formula, case, method, remark, result
"methylated amorphous SiO2 (a model of SiOCH), with 2.8 Si-CH3 and 1.4 OH per nm²", "reaction O-H* + Ru(cymene)(chd) → O-Ru(chd)(cymene·H)* (Ru(cymene)(chd) = (1,3-cyclohexadiene)(p-cymene)ruthenium) at a full inhibitor layer of acetic acid (bound by AcOH + OH* → C2H3O2* + H2O; 0.7 per nm²), 1.45 nm² cell", r2SCAN+rVV10, not checked against measurements; an unconfirmed saddle; one patch of a glass that a learned potential made; the slab may have a lower form, "transition-state energy (relative to the separated reactants) 1.37 eV; activation barrier (from the adsorbed state) 2.13 eV; shift of the transition-state energy by the inhibitor (inhibited less uninhibited surface, each at its best site) 0.65 eV"
amorphous Al2O3 with 7.2 OH per nm², "reaction O-[C4H12NSi]* + Hf(NMe2)4 → O-Hf(NMe2)3* + [C4H12NSi]NMe2 (Hf(NMe2)4 = tetrakis(dimethylamido)hafnium) at a full inhibitor layer of bis(dimethylamino)dimethylsilane (bound by SiMe2(NMe2)2 + H* → SiC4H12N* + C2H7N; 1.8 per nm²), less one molecule per cell,, 1.11 nm² cell", rev-vdW-DF2//r2SCAN+rVV10, "not checked against measurements; from a constrained structure, not a true saddle; one patch of a glass that a learned potential made; the slab has a lower form", transition-state energy (relative to the separated reactants) 0.42 eV
amorphous Si3N4 with 4.3 NH2 and 4.3 NH per nm², "reaction N-H* + SiH(NMe2)3 → N-Si(NMe2)3* + H2 (SiH(NMe2)3 = tris(dimethylamino)silane), 1.16 nm² cell", r2SCAN+rVV10, this method missed its lab check on barriers; its edge-sharing tetrahedra may be unusually reactive; one patch of a glass that a learned potential made; the slab has a lower form, transition-state energy (relative to the separated reactants) 1.04 eV
clean Ru(0001), "reaction HfCp2Me2 → C12H15Hf* + H* (by C-H scission; HfCp2Me2 = bis(cyclopentadienyl)dimethylhafnium) at a full inhibitor layer of pyridine (bound by pyridine → pyridine*; 2.5 per nm²), 1.57 nm² cell", rev-vdW-DF2//r2SCAN+rVV10, "not checked against measurements; the inhibitors move aside, over an unknown barrier", "transition-state energy (relative to the separated reactants) 1.11 eV; activation barrier (from the adsorbed state) 1.78 eV; shift of the transition-state energy by the inhibitor (inhibited less uninhibited surface, each at its best site) 2.14 eV; reaction energy (from the separated reactants to the adsorbed products) -0.03 eV"
clean W(110), "reaction Ru(tmm)(CO)3 → Ru(tmm)(CO)2* + CO* (Ru(tmm)(CO)3 = tricarbonyl(trimethylenemethane)ruthenium) at a full inhibitor layer of butanal (bound by butanal → C4H7O* + ½ H2; 4.0 per nm²), 1.48 nm² cell", r2SCAN+rVV10, "not checked against measurements; the inhibitors move aside, over an unknown barrier", "transition-state energy (relative to the separated reactants) 0.77 eV; activation barrier (from the adsorbed state) 1.21 eV; shift of the transition-state energy by the inhibitor (inhibited less uninhibited surface, each at its best site) 6.50 eV; reaction energy (from the separated reactants to the adsorbed products) -0.22 eV"